Simulation summary

non-crystalline InGaZnO$_4$, Zn atom (bonded to 4 O; 3.76 Å from the defect) at interstitial H (charge -1; as H on metal; nearest metals In at 1.9 Å, In at 1.9 Å, Ga at 2.8 Å, Ga at 2.8 Å and Zn at 3.2 Å)
functional: HSE06 on r2SCAN geometries
remark: such values missed their lab check; a learned potential made the glass; usually not the lowest form at this charge; includes a lasting rearrangement of the glass
⁶⁷Zn quadrupole coupling constant (C_Q): 33.8 MHz